DFT results

r²SCAN+rVV10 run on Mo_3 cluster on fluorinated α-Al2O3(0001) (15.3 bridging F/nm²), lowest-energy non-flat-lying structure finished: shortest Mo-Mo distance within the cluster = 2.11 Å, shortest distance to a surface F atom = 2.62 Å, net Bader charge on the cluster = 0.10 e, net Hirshfeld spin moment on the cluster = 1.9 μB, adhesion energy against the free cluster frozen in this shape (positive if bound) = 0.44 eV
r²SCAN+rVV10 run on Mo4 adsorbed on the α-cristobalite SiO2(101) surface with 4.9 Si-H groups per nm², minimum-energy surface-parallel geometry (remark: the flat form may be barely stable, or a saddle; the flat form isn't level) finished: shortest Mo-Mo distance within the cluster = 2.10 Å, shortest distance to a surface H atom = 2.28 Å, net Bader charge on the cluster = 0.18 e, net Hirshfeld spin moment on the cluster = 0.1 μB, adhesion energy against the free cluster frozen in this shape (positive if bound) = 0.84 eV
r²SCAN+rVV10 run on TaC(100)-supported Mo_3 cluster (bare support), minimum-energy surface-parallel geometry finished: shortest Mo-Mo distance within the cluster = 2.37 Å, shortest distance to a surface C atom = 1.98 Å, net Bader charge on the cluster = 0.40 e, net Hirshfeld spin moment on the cluster = 0.0 μB, adhesion energy against the free cluster frozen in this shape (positive if bound) = 8.51 eV
r²SCAN+rVV10 run on cluster of 6 molybdenum atoms on the otherwise adsorbate-free (110) face of rutile TiO2, lowest-energy non-flat-lying structure (remark: depends on the slab's thickness) finished: shortest Mo-Mo distance within the cluster = 2.35 Å, shortest distance to a surface O atom = 2.10 Å, net Bader charge on the cluster = 2.45 e, net Hirshfeld spin moment on the cluster = 0.0 μB, adhesion energy against the free cluster frozen in this shape (positive if bound) = 10.57 eV
r²SCAN+rVV10 run on Mo_3 supported on non-terminated Si(100) with a p(2×2) buckled-dimer structure, minimum-energy surface-parallel geometry (remark: an atom lies within the surface; the flat form isn't level) finished: shortest Mo-Mo distance within the cluster = 2.24 Å, shortest distance to a surface Si atom = 2.51 Å, net Bader charge on the cluster = 1.02 e, net Hirshfeld spin moment on the cluster = 0.2 μB, adhesion energy against the free cluster frozen in this shape (positive if bound) = 9.82 eV
r²SCAN+rVV10 run on 3-atom Mo cluster on β-Si3N4(0001) with 6.0 Si-H and 6.0 NH per nm², energetically lowest form found, including reactive binding to the surface (remark: it reacts with the surface, and a lower structure may well be missing) finished: shortest Mo-Mo distance within the cluster = 2.36 Å, shortest distance to a surface H atom = 1.84 Å, net Bader charge on the cluster = 2.21 e, net Hirshfeld spin moment on the cluster = 1.8 μB, adhesion energy against the free cluster frozen in this shape (positive if bound) = 6.21 eV
r²SCAN+rVV10 run on a 3-atom Mo cluster on bare NiAl(110), lowest flat-lying form finished: shortest Mo-Mo distance within the cluster = 2.31 Å, shortest distance to a surface Ni atom = 2.51 Å, net Bader charge on the cluster = -0.17 e, net Hirshfeld spin moment on the cluster = 0.0 μB, adhesion energy against the free cluster frozen in this shape (positive if bound) = 8.33 eV
PBEsol run on 4-atom molybdenum cluster on the bare (001) face of β-Mo2N, minimum-energy surface-parallel geometry finished: shortest Mo-Mo distance within the cluster = 2.39 Å, shortest distance to a surface N atom = 2.08 Å, net Bader charge on the cluster = 0.43 e, net Hirshfeld spin moment on the cluster = 0.0 μB, adhesion energy against the free cluster frozen in this shape (positive if bound) = 12.04 eV